First-principles data

crystal	space group	system	theory	result
rhombohedral As2CsCu3K2	R-3m	pressurized to 2 GPa	r2SCAN+SOC	theoretical direct gap Eg,dir 1.070 eV
IrSF	P3m1	at 6 GPa	rVV10	lowest zone-centre optic mode frequency (negative when imaginary) 252.9 1/cm